DFT results

At the r2SCAN+rVV10 level, one HF molecule in amorphous SiO2 (at one cell's bottleneck, in a ring of 10 Si and 10 O atoms, centred 2.52 Å from the nearest atom of the undisturbed glass, closest contact H to O 2.42 Å, at the transition state) (remark: a learned potential made the glass; a lower path may be missing) shows a Bader charge of the molecule of -0.01 e, a bond length in the molecule of 0.934 Å, a largest displacement of an atom of the glass of 0.41 Å and a strain energy of the glass of 0.07 eV.
At the LAK with a full core hole on r2SCAN geometries level, the mean spectrum of 8 random O atoms in amorphous InGaZnO4 with a low mass density of 5.53 g cm⁻³ (quenched structure 1, no defects, broadening of 1 eV, energy axis shifted so the ZnO peak matches experiment) (remark: such values missed their lab check; a learned potential made the glass) shows an onset of the O K-edge absorption (where the cross-section reaches 0.25 Mb) of 531.65 eV, a centroid of the O K-edge absorption (over 528 to 548 eV) of 538.36 eV and a peak energy of the O K-edge absorption (the only peak) of 534.1 eV.
At the r2SCAN molecular dynamics level, one impact of a neutral 15 eV Ar atom on surface-fluorinated monoclinic HfO2(-111) (F areal density 18.3 nm⁻²) (incident along the normal, aimed at a point 0.1 Å from the highest Hf atom, on a line that passes 0.54 Å from F 1.8 Å above the top and 0.10 Å from Hf at the top, slab at 0 K, at the moment of the greatest force on the projectile) (remark: one trajectory, not a mean) shows a force on the projectile of 17.7 eV/Å, a distance from the projectile to the nearest F atom of 1.71 Å and a depth of the projectile (below the host's highest atom, negative above it) of -3.17 Å.
According to HSE06//r2SCAN+rVV10, the reaction HF(g) → F(surface) + 1/2 H2(g) on initially clean InP(110) after adsorption of 5.4 F atoms per nm² (surface unit cell of 1.47 nm²) (remark: r2SCAN+rVV10 missed its lab check on metals; a rebuilt layer, which a real surface needn't reach) has a mean reaction energy (from zero up to this coverage) of -0.46 eV.
At the r2SCAN on HSE06 geometries level, Au on Si's site next to interstitial C in diamond cubic Si [Fd-3m] (charge -2, spin 1/2, about Cs symmetry, nucleus: Si with 1 C at 1.86 Å, 3 Si at 2.30 to 2.49 Å and 1 Au at 2.42 Å, 1.86 Å from the atom with the most spin) (remark: another electronic state than HSE06's) shows a net spin on the atom (in its Voronoi cell) of 0.008 electrons.
According to r2SCAN+rVV10, Mo(CO)6 adsorbed on a full inhibitor layer of (dimethylamino)trimethylsilane (bound by SiMe3(NMe2) → SiC5H14N* + ½ H2; 2.0 per nm²) on clean (110) surface of molybdenum (1.54 nm² surface unit cell) (remark: it binds more strongly between the inhibitors; its electronic state is in doubt) has a shortest distance from the molecule's O to an inhibitor's H of 2.43 Å, a height of the precursor's Mo above the undisturbed layer's top heavy atom of 2.4 Å and a net Bader charge of the adsorbed molecule of -0.09 e.
At the r2SCAN ΔSCF on r2SCAN+rVV10 geometries level, an S atom (in OS; bonded to O, and to 2 Ru of the surface) of reacted SOCl2 (split into OS (on Ru) and 2 × Cl (on Ru)) on Ru(0001) surface with a 1/4 ML p(2×2) oxygen adlayer in hcp hollow sites (surface coverage 0.99 nm⁻²) (remark: other products may be lower) shows a core-level S 2p3/2 binding energy (from the Fermi level, calibrated to one measured line) of 162.86 eV.
At the rev-vdW-DF2 level, NH2 adsorbed on W(110) (1.14 nm² surface supercell) shows a mean formation energy per adsorbate (0.9 per nm², against NH3(g) and H2(g)) of -1.36 eV, a mean formation energy per adsorbate (3.5 per nm², against NH3(g) and H2(g)) of -1.36 eV, a mean formation energy per adsorbate (5.3 per nm², against NH3(g) and H2(g)) of -1.34 eV, a mean formation energy per adsorbate (7.0 per nm², against NH3(g) and H2(g)) of -1.33 eV, a mean formation energy per adsorbate (7.9 per nm², against NH3(g) and H2(g)) of -1.22 eV and a mean formation energy per adsorbate (8.8 per nm², against NH3(g) and H2(g)) of -1.12 eV.